Calculated properties

Crystal & Case & Theory & Remark & Result \\
\hline
InN (space group P63mc) doped with 2.0×10²¹ cm⁻³ Ge (6.25% of the In sublattice) & without spin-orbit coupling, periodic arrangement of neutral dopant atoms, undoped bulk r2SCAN cell dimensions & LAK on r2SCAN geometries & not checked against measurements & shift on doping of the lowest level into which the valence band edge splits -0.565 eV; spectral weight of the lowest level into which the valence band edge splits 8 %; shift on doping of the second-lowest level into which the valence band edge splits -0.035 eV; spectral weight of the second-lowest level into which the valence band edge splits 84 % \\
titanium-doped Zn$_2$SnO$_4$ (P$_{4122}$) (Ti on 3.12% of Zn sites, 7.7 × 10²⁰ Ti atoms per cm³) & charge-neutral periodic doping, site bonded to 6 oxygen atoms, cell fixed to the undoped r2SCAN lattice, no spin-orbit interaction & r2SCAN meta-GGA & not checked against measurements & shift on doping of the lowest level into which the valence band edge splits (majority spin) -0.233 eV; spectral weight of the lowest level into which the valence band edge splits (majority spin) 7 %; shift on doping of the second-lowest level into which the valence band edge splits (majority spin) -0.005 eV; spectral weight of the second-lowest level into which the valence band edge splits (majority spin) 82 % \\
orthorhombic Pmc2₁ MgZnO$_2$ with Sb at 1.3×10²¹ cm⁻³ on 6.25% of Mg sites & ordered alloy, periodic neutral dopants, undoped r2SCAN lattice parameters, site sym. m, w/o SOC & r2SCAN meta-GGA & not checked against measurements; another form is close in energy, and other methods may prefer it & shift on doping of the lowest level into which the valence band edge splits -0.133 eV; spectral weight of the lowest level into which the valence band edge splits 39 %; shift on doping of the second-lowest level into which the valence band edge splits 0.070 eV; spectral weight of the second-lowest level into which the valence band edge splits 45 % \\
3C-SiC:Ti (F-43m, [Ti] = 1.5×10²¹ cm⁻³, 3.12% of C sites) & ordered neutral dopants, r2SCAN lattice parameters of the pristine host, site symmetry 3m, spin-orbit coupling neglected & HSE06 on r2SCAN geometries & not checked against measurements & shift on doping of the lowest level into which the valence band edge splits -0.250 eV; spectral weight of the lowest level into which the valence band edge splits 76 %; shift on doping of the second-lowest level into which the valence band edge splits 1.070 eV; spectral weight of the second-lowest level into which the valence band edge splits 13 % \\
4H-SiC (P63mc) with a substitutional S concentration of 1.3×10²¹/cm³ (2.78% of Si lattice sites) & dopants neutral and periodically repeated, site with 4 C nearest neighbours (hexagonal), cell held at the undoped r2SCAN lattice, Wyckoff site symmetry m, SOC off & TASK on r2SCAN geometries & not checked against measurements; another form is close in energy, and other methods may prefer it & shift on doping of the lowest level into which the valence band edge splits -0.410 eV; spectral weight of the lowest level into which the valence band edge splits 10 %; shift on doping of the second-lowest level into which the valence band edge splits -0.037 eV; spectral weight of the second-lowest level into which the valence band edge splits 48 %; shift on doping of the third-lowest level into which the valence band edge splits 0.215 eV; spectral weight of the third-lowest level into which the valence band edge splits 31 % \\
α-Ga2O3 (R-3c) with Ce on 6.25% of the Ga sites (2.6×10²¹ cm⁻³) & periodic array of neutral dopants, at the undoped r2SCAN lattice, no spin-orbit coupling & TASK on r2SCAN geometries & not checked against measurements; dopant states pin the Fermi level, so the carrier count is an estimate; the valence band edge is ill-defined & shift on doping of the lowest level into which the valence band edge splits (majority spin) -0.085 eV; spectral weight of the lowest level into which the valence band edge splits (majority spin) 46 %; shift on doping of the second-lowest level into which the valence band edge splits (majority spin) 0.004 eV; spectral weight of the second-lowest level into which the valence band edge splits (majority spin) 32 % \\
orthorhombic Pmc2₁ MgZnO$_2$ with Sn at 1.3×10²¹ cm⁻³ on 6.25% of Mg sites & chemically ordered alloy, periodic neutral impurities, r2SCAN lattice of the undoped host, spin-orbit coupling neglected & TASK on r2SCAN geometries & not checked against measurements & shift on doping of the lowest level into which the valence band edge splits -0.094 eV; spectral weight of the lowest level into which the valence band edge splits 51 %; shift on doping of the second-lowest level into which the valence band edge splits 0.133 eV; spectral weight of the second-lowest level into which the valence band edge splits 37 % \\
γ-InSe (R3m) with 2 % of the Se atoms substituted by N, i.e. 3.4×10²⁰ N per cm³ & bulk, neutral dopants in a periodic supercell, site with 3 In neighbors below the layer midplane (along z), pristine r2SCAN+rVV10 lattice constants, 3m site symmetry, SOC neglected & TASK on r2SCAN+rVV10 geometries & not checked against measurements; another form is close in energy, and other methods may prefer it; its carriers are neither clearly free nor bound; the valence band edge is ill-defined & shift on doping of the lowest level into which the valence band edge splits (minority spin) -0.242 eV; spectral weight of the lowest level into which the valence band edge splits (minority spin) 40 %; shift on doping of the second-lowest level into which the valence band edge splits (minority spin) 0.222 eV; spectral weight of the second-lowest level into which the valence band edge splits (minority spin) 57 % \\
Si$_3$Ge (space group P-4m2) with 12.5% of the Ge atoms replaced by Tl (1.5×10²¹ cm⁻³) & chemically ordered alloy, periodic neutral impurities, r2SCAN lattice of the undoped host, spin-orbit coupling neglected & TASK on r2SCAN geometries & not checked against measurements & shift on doping of the lowest level into which the valence band edge splits -0.926 eV; spectral weight of the lowest level into which the valence band edge splits 14 %; shift on doping of the second-lowest level into which the valence band edge splits 0.371 eV; spectral weight of the second-lowest level into which the valence band edge splits 83 % \\
Zn$_2$SnO$_4$ (P$_{4122}$), with 6.25% of Zn replaced by Sb (1.5 × 10^21 cm^-3) & ordered array of neutral impurities, 4 nearest-neighbor O, pure host's r2SCAN lattice, local symmetry 2, spin-orbit coupling neglected & HSE06 on r2SCAN geometries & not checked against measurements & shift on doping of the lowest level into which the valence band edge splits -0.157 eV; spectral weight of the lowest level into which the valence band edge splits 26 %; shift on doping of the second-lowest level into which the valence band edge splits -0.011 eV; spectral weight of the second-lowest level into which the valence band edge splits 65 % \\
orthorhombic Pmc2₁ MgZnO$_2$ with W at 2.6×10²¹ cm⁻³ on 12.5% of Mg sites & chemically ordered alloy, periodic neutral impurities, r2SCAN lattice of the undoped host, spin-orbit coupling neglected & TASK on r2SCAN geometries & not checked against measurements; the host is distorted throughout the cell & shift on doping of the lowest level into which the valence band edge splits (minority spin) -0.495 eV; spectral weight of the lowest level into which the valence band edge splits (minority spin) 10 %; shift on doping of the second-lowest level into which the valence band edge splits (minority spin) -0.370 eV; spectral weight of the second-lowest level into which the valence band edge splits (minority spin) 12 %; shift on doping of the third-lowest level into which the valence band edge splits (minority spin) 0.034 eV; spectral weight of the third-lowest level into which the valence band edge splits (minority spin) 45 % \\
4H-SiC (P63mc) with Zn on 2.78% of the Si sites (1.3×10²¹ cm⁻³) & periodic array of neutral dopants, site beside 4 C (hexagonal), at the undoped r2SCAN lattice, site symmetry 3m, no spin-orbit coupling & LAK on r2SCAN geometries & not checked against measurements; another form is close in energy, and other methods may prefer it; the valence band edge is ill-defined & shift on doping of the lowest level into which the valence band edge splits (majority spin) -0.279 eV; spectral weight of the lowest level into which the valence band edge splits (majority spin) 39 %; shift on doping of the second-lowest level into which the valence band edge splits (majority spin) 0.220 eV; spectral weight of the second-lowest level into which the valence band edge splits (majority spin) 58 % \\
Zn$_2$SnO$_4$ (P$_{4122}$), with 6.25% of Zn replaced by Mo (1.5 × 10^21 cm^-3) & charge-neutral periodic doping, site bonded to 6 oxygen atoms, cell fixed to the undoped r2SCAN lattice, no spin-orbit interaction & HSE06 on r2SCAN geometries & not checked against measurements & shift on doping of the lowest level into which the valence band edge splits (majority spin) -0.457 eV; spectral weight of the lowest level into which the valence band edge splits (majority spin) 10 %; shift on doping of the second-lowest level into which the valence band edge splits (majority spin) -0.094 eV; spectral weight of the second-lowest level into which the valence band edge splits (majority spin) 43 %; shift on doping of the third-lowest level into which the valence band edge splits (majority spin) 0.009 eV; spectral weight of the third-lowest level into which the valence band edge splits (majority spin) 25 % \\
α-phase Ga$_2$O$_3$ (space group R-3c) with 3.12% of the Ga atoms replaced by Ce (1.3×10²¹ cm⁻³) & without spin-orbit coupling, periodic arrangement of neutral dopant atoms, undoped bulk r2SCAN cell dimensions & TASK on r2SCAN geometries & not checked against measurements; dopant states pin the Fermi level, so the carrier count is an estimate & shift on doping of the lowest level into which the valence band edge splits (majority spin) -0.041 eV; spectral weight of the lowest level into which the valence band edge splits (majority spin) 49 %; shift on doping of the second-lowest level into which the valence band edge splits (majority spin) 0.011 eV; spectral weight of the second-lowest level into which the valence band edge splits (majority spin) 26 %; shift on doping of the third-lowest level into which the valence band edge splits (majority spin) 0.055 eV; spectral weight of the third-lowest level into which the valence band edge splits (majority spin) 11 % \\
W-doped cubic SrTiO$_3$ (Pm-3m) with 12.5% of the Ti sites substituted (2.1×10²¹ cm⁻³) & without spin-orbit coupling, periodic arrangement of neutral dopant atoms, undoped bulk r2SCAN cell dimensions & HSE06 on r2SCAN geometries & not checked against measurements & shift on doping of the lowest level into which the valence band edge splits (minority spin) -0.369 eV; spectral weight of the lowest level into which the valence band edge splits (minority spin) 27 %; shift on doping of the second-lowest level into which the valence band edge splits (minority spin) -0.170 eV; spectral weight of the second-lowest level into which the valence band edge splits (minority spin) 72 % \\
2H-phase MoS$_2$ (P63/mmc) with 2% Ti-for-Mo substitution (dopant concentration 3.7×10²⁰ cm⁻³) & bulk layered host at its undoped r2SCAN+rVV10 lattice constants, regularly spaced neutral dopants, without spin-orbit effects & TASK on r2SCAN+rVV10 geometries & not checked against measurements; its carriers just fill a band of the ordered array, and might be free in a random alloy & shift on doping of the lowest level into which the valence band edge splits -0.425 eV; spectral weight of the lowest level into which the valence band edge splits 14 %; shift on doping of the second-lowest level into which the valence band edge splits 0.112 eV; spectral weight of the second-lowest level into which the valence band edge splits 85 % \\
InAs (F-43m) with F on 3.12% of the As sites (5.6×10²⁰ cm⁻³) & periodic array of neutral dopants, at the undoped r2SCAN+rVV10 lattice, site symmetry mm2, no spin-orbit coupling & r2SCAN meta-GGA & not checked against measurements & shift on doping of the lowest level into which the valence band edge splits -0.105 eV; spectral weight of the lowest level into which the valence band edge splits 57 %; shift on doping of the second-lowest level into which the valence band edge splits -0.031 eV; spectral weight of the second-lowest level into which the valence band edge splits 29 % \\
Cd-doped BP (F-43m, 6.25% of B sites substituted, 2.7×10²¹ cm⁻³) & without spin-orbit coupling, periodic arrangement of neutral dopant atoms, undoped bulk r2SCAN cell dimensions & TASK on r2SCAN geometries & not checked against measurements; its carriers are neither clearly free nor bound; the valence band edge is ill-defined & shift on doping of the lowest level into which the valence band edge splits -1.214 eV; spectral weight of the lowest level into which the valence band edge splits 30 %; shift on doping of the second-lowest level into which the valence band edge splits 0.733 eV; spectral weight of the second-lowest level into which the valence band edge splits 62 % \\
MgZnO2 (Pmc21) with W on 3.12% of the Mg sites (6.6×10²⁰ cm⁻³) & ordered alloy, periodic array of neutral dopants, at the undoped r2SCAN lattice, site symmetry m, no spin-orbit coupling & TASK on r2SCAN geometries & not checked against measurements; another form is close in energy, and other methods may prefer it & shift on doping of the lowest level into which the valence band edge splits (majority spin) -0.082 eV; spectral weight of the lowest level into which the valence band edge splits (majority spin) 32 %; shift on doping of the second-lowest level into which the valence band edge splits (majority spin) 0.033 eV; spectral weight of the second-lowest level into which the valence band edge splits (majority spin) 56 % \\
ZnO in the P63mc structure containing 5.9×10²⁰ phosphorus impurities per cubic centimeter on 1.39% of the zinc lattice positions & ordered neutral dopants, r2SCAN lattice parameters of the pristine host, site symmetry 3m, spin-orbit coupling neglected & LAK on r2SCAN geometries & not checked against measurements & shift on doping of the lowest level into which the valence band edge splits -0.314 eV; spectral weight of the lowest level into which the valence band edge splits 20 %; shift on doping of the second-lowest level into which the valence band edge splits 0.110 eV; spectral weight of the second-lowest level into which the valence band edge splits 67 % \\
In2O3 (Ia-3) with P on 3.12% of the In sites (9.5×10²⁰ cm⁻³) & periodic array of neutral dopants, site beside 6 O, at the undoped r2SCAN lattice, site symmetry 2, no spin-orbit coupling & TASK on r2SCAN geometries & not checked against measurements & shift on doping of the lowest level into which the valence band edge splits -0.349 eV; spectral weight of the lowest level into which the valence band edge splits 10 %; shift on doping of the second-lowest level into which the valence band edge splits -0.078 eV; spectral weight of the second-lowest level into which the valence band edge splits 43 %; shift on doping of the third-lowest level into which the valence band edge splits -0.014 eV; spectral weight of the third-lowest level into which the valence band edge splits 23 % \\
bulk GaP (F-43m) in which 3.12% of the phosphorus sites are occupied by silicon (impurity density 7.7×10²⁰ cm⁻³) & without spin-orbit coupling, periodic arrangement of neutral dopant atoms, undoped bulk r2SCAN cell dimensions & LAK on r2SCAN geometries & not checked against measurements & shift on doping of the lowest level into which the valence band edge splits -0.605 eV; spectral weight of the lowest level into which the valence band edge splits 11 %; shift on doping of the second-lowest level into which the valence band edge splits 0.175 eV; spectral weight of the second-lowest level into which the valence band edge splits 88 % \\
Zn2SnO4 (P4122) with Ta on 25% of the Sn sites (3.1×10²¹ cm⁻³) & periodic array of neutral dopants, at the undoped r2SCAN lattice, no spin-orbit coupling & LAK on r2SCAN geometries & not checked against measurements & shift on doping of the lowest level into which the valence band edge splits -0.346 eV; spectral weight of the lowest level into which the valence band edge splits 20 %; shift on doping of the second-lowest level into which the valence band edge splits -0.120 eV; spectral weight of the second-lowest level into which the valence band edge splits 53 %; shift on doping of the third-lowest level into which the valence band edge splits 0.070 eV; spectral weight of the third-lowest level into which the valence band edge splits 22 % \\
Sn-doped InAs (F-43m, 6.25% of As sites substituted, 1.1×10²¹ cm⁻³) & without spin-orbit coupling, r2SCAN+rVV10 cell size and shape kept as before doping, periodically spaced neutral dopants & TASK on r2SCAN geometries & not checked against measurements & shift on doping of the lowest level into which the valence band edge splits -0.589 eV; spectral weight of the lowest level into which the valence band edge splits 19 %; shift on doping of the second-lowest level into which the valence band edge splits 0.338 eV; spectral weight of the second-lowest level into which the valence band edge splits 79 % \\